{"compound": "SbAuNAs", "space_group": "R3m", "system": "at 3 GPa", "method": "DFT (PBEsol)", "unit-cell parameter a [Å]": 3.845, "lattice constant c [Å]": 18.65, "crystal density [g/cc]": 8.504, "mean nearest-neighbour distance [Å]": 2.207, "avg. 1NN shell distance (Sb site) [Å]": 2.038}
{"compound": "tetragonal intermetallic WAl3", "space_group": "I4/mmm, tetragonal", "method": "WC", "DOS near EF (about ±0.2 eV) [states/eV per atom]": 0.686, "average Fermi velocity [10⁵ m/s]": 3.690}
{"compound": "TaNbP2", "space_group": "Pc", "system": "Pc order with 75% unlike pairs", "method": "DFT (PBEsol)", "unit-cell parameter a [Å]": 4.691, "unit-cell edge length b [Å]": 9.377, "lattice constant c [Å]": 6.104, "crystal density [g/cc]": 8.997, "mean nearest-neighbour distance [Å]": 2.512}
{"compound": "tetragonal intermetallic Fe2Co3", "space_group": "I4/mmm, tetragonal", "method": "DFT (r2SCAN)", "DOS near EF (about ±0.2 eV) [states/eV per atom]": 0.413, "spin polarisation of the electronic states near the Fermi level [%]": -35.58, "maximum spin magnetic moment on a single atom [Bohr magnetons]": 2.954}